Calculated properties

We ran r2SCAN meta-GGA on Sc<sub>2</sub>Zn<sub>2</sub>Ge<sub>3</sub> (C2/m) and found that its absorption of a small sphere in water (400 to 700 nm) is 13 μm²/μm³ and its absorption of a small sphere in water (700 to 1350 nm) is 4.8 μm²/μm³.
When SrCd<sub>2</sub> (Imma) is calculated with r2SCAN meta-GGA, the interband ε2 (0.5 eV) is 69, the interband ε2 (0.75 eV) is 44, the interband ε2 (1 eV) is 27, the interband ε2 (1.25 eV) is 22, the interband ε2 (1.5 eV) is 26 and the interband ε2 (2 eV) is 14.